Simulation summary

- Ca2NBr [R-3m]: HSE06@PBE computed minimum direct band gap 3.758 eV
- CdSn4Se5 [I4/m], (100) surface, 9.3 Å film: hybrid DFT (HSE06) computed minimum direct band gap 1.451 eV
- Ca2NH [R-3m], (11-20) surface plane, 7.1 Å thick film: HISS computed minimum direct band gap 2.160 eV
- MgSi2O5 [Cmcm], (001) surface plane, 4.8 Å thick film: MS0 computed minimum direct band gap 3.562 eV
- SrCaSn [F-43m], (110) surface plane, 13.6 Å thick film: HSEsol computed minimum direct band gap 0.815 eV
- B2CS [I-42d], (110) surface plane, 10.2 Å thick film: DFT-LDA computed minimum direct band gap 1.078 eV
- ordered InSe0.5S0.5 [P63mc], free-standing 2D crystal, 4-layer slab: HISS computed minimum direct band gap 2.023 eV
- SbTeBr [P3m1]: HSE12 computed minimum direct band gap 1.438 eV, reciprocal of the direction-averaged inverse hole effective mass 0.673 m_0
- Sc2S3 [C2/c], (010) surface plane, 10.8 Å thick film: hybrid DFT (HSE06) computed minimum direct band gap 2.698 eV; vs expt.: bulk Sc2S3 (Fddd): band gap 2.8 eV
- stannite Ag2CdGeSe4, (100) surface plane, 14.7 Å thick film: HISS+SOC computed minimum direct band gap 1.627 eV
- TiSnS3Se [Pm], free-standing 2D crystal, 2-layer slab: GLLB-SC computed minimum direct band gap 1.018 eV
- KNaZnSe2, (001) slab, ca. 8 Å thick, in the ordered crystal's own setting, outermost Se sites occupied by O: HISS computed minimum direct band gap 3.128 eV